Computed values

crystal; symmetry; system; functional; calculated largest gap near E_F [eV]; calculated gap between the highest occupied and lowest unoccupied levels [eV]; expt.
titanite-type CaGe2O5; C2/c; -; HSE06 hybrid DFT; 4.567; 4.567; -
magnesium oxide; No. 72; P replacing O (P_O) (site 2 of 3), sublattice concentration 1/24; DFT (PBEsol); 1.379; 0.439; undoped MgO (rock-salt, Fm-3m): band gap = 7.8 eV (approximate)